## AgAu2S4TiTl in P-42m, tetragonal
r2SCAN results
calculated VBM–CBM gap: 1.2 eV

## Sc4As3S in Cmmm, +1% biaxial strain in the (001) plane
r2SCAN results
unit-cell edge length a: 7.736 Å
unit cell dimension b: 10.93 Å
unit cell dimension c: 3.806 Å
calculated density: 4.507 g cm⁻³
mean nearest-neighbour (NN) spacing: 2.712 Å
d_min(Sc–first shell): 2.710 Å

## O3RaSn in Pm-3m, cubic
r2SCAN results
remark: doubtful: two programs disagree under PBEsol
mean electronic dielectric constant ε_∞: 4.669
static refractive index n(0) averaged over directions: 2.161

## AgAl5 in Pmmm, orthorhombic
HSE06 results
atomic volume: 17 Å^3/atom

## AlInSe3TeZn in P1, triclinic
LDA results
atomic volume: 26 Å^3/atom

## InPtZnZr in F-43m, cubic
r2SCAN results
ΔH_f: -0.6 eV atom⁻¹

## AuHfTi2 in P4/mmm, tetragonal, keeping the HfZr2Au lattice
r²SCAN+SOC results
calculated VBM–CBM gap: 0.0 eV

## CaH6Mg2 in P4/mmm, tetragonal, +0.8% (110) biaxial strain
PBEsol results
ΔE vs. the undeformed cell: 0.488 meV/atom
average in-plane stress (tensile positive): 0.832 GPa

## BaF6Ir in R-3m, rhombohedral
LDA results
lowest optical phonon frequency at Γ (imaginary shown as negative): -91.06 cm^-1

## AlGaPSb in P-4m2, tetragonal, P = 4.5 GPa
PBEsol results
lowest optical phonon frequency at Γ (imaginary shown as negative): 49.52 cm^-1
κ_l,avg (300 K): 17.93 W/(m K)
κ_L perpendicular to c at room temperature: 20.72 W/(m K)
κ_ph ∥ c at room temperature: 12.36 W/(m K)
average κ_L at room temperature (isotopically pure): 18.29 W/(m K)

## CuGeTa in I4/mmm, tetragonal
PET-OMat-S (machine-learned potential) results
remark: without LO-TO splitting
highest-frequency Γ mode without LO–TO splitting: 257 cm^-1

## SrCaMgTeO6 in Cm
SevenNet-0+D3(BJ) (machine-learned potential) results
B_0: 131 GPa

## AsBaPt2 in I-42d, tetragonal, P = 0.5 GPa
r2SCAN results
remark: doubtful
near-Fermi-level density of states (DOS, window half-width ≈ 0.2 eV): 0.273 states/eV per atom

## GaIn2N6Sc3 in P-3m1, trigonal
r2SCAN results
calculated density: 6.260 g cm⁻³
mean nearest-neighbour (NN) spacing: 2.240 Å
unit-cell edge length a: 3.211 Å
unit cell dimension c: 15.39 Å
⟨d_NN⟩ (Ga site, 6-fold coordination): 2.195 Å

## AuKPRb in Ama2, orthorhombic
HSE06 results
remark: doubtful: it includes the strain energy of another functional's geometry
ΔH_f: -0.5 eV atom⁻¹

## C2Fe2La in I4/mmm, tetragonal, +1.5% (001) biaxial strain
MACE-MPA-0 (machine-learned potential) results
atomic volume: 13 Å^3/atom

## Br2Cl4Cs2Hf in C2/m, monoclinic, +1% (100) biaxial strain
r2SCAN results
unit-cell edge length a: 12.87 Å
unit cell dimension b: 7.505 Å
unit cell dimension c: 6.251 Å
calculated density: 4.101 g cm⁻³
mean nearest-neighbour (NN) spacing: 2.769 Å
d_min(Br–first shell): 2.626 Å

## S4SnSr2 in P21/m, monoclinic
PET-MAD-S 1.6 (machine-learned potential) results
remark: without LO-TO splitting
highest-frequency Γ mode without LO–TO splitting: 383 cm^-1

## ScSnZn2 in P4/mmm, tetragonal
PBEsol results
mean ρ_0 × λ over crystal directions: 14.17 10⁻¹⁶ Ω m²
basal-plane resistivity scaling figure of merit (ρ_0λ): 13.90 10⁻¹⁶ Ω m²
ρλ along the c-axis: 14.72 10⁻¹⁶ Ω m²
Poisson's ratio from the Hill-averaged bulk and shear moduli: 0.231
longitudinal wave speed c_L in a polycrystal: 4.782 km s⁻¹
v_t (polycrystal): 2.829 km s⁻¹

## InHf4N4 in I4/m
PBEsol results
lowest optical phonon frequency at Γ (imaginary shown as negative): 37.27 cm^-1

## AlIrPtSc in F-43m, cubic
PBEsol results
atomic volume: 15 Å^3/atom

## ordered Mg0.5Cd0.5S in Cm, monoclinic
r²SCAN0 results
atomic volume: 24 Å^3/atom

## CuGa2LiS3Se in P1, triclinic
SevenNet-0 (machine-learned potential) results
v_t (polycrystal): 2.419 km s⁻¹
Debye temperature derived from elastic moduli: 294.4 K

## MgSe2Te3Zn4 in R3m, rhombohedral
PBEsol results
c33: 91.56 GPa
c44: 17.81 GPa
Poisson's ratio from the Hill-averaged bulk and shear moduli: 0.315
longitudinal wave speed c_L in a polycrystal: 3.945 km s⁻¹
v_t (polycrystal): 2.052 km s⁻¹
Debye temperature derived from elastic moduli: 229.2 K